First-principles data

## LuScSi2 (Amm2)
HSE06 results
computed band gap: 0.00 eV

## C₄H₈N₂O₂Se (P1̄), pressure: 4.5 GPa
HSE06+D3 results
atomic volume: 8.1 Å³/atom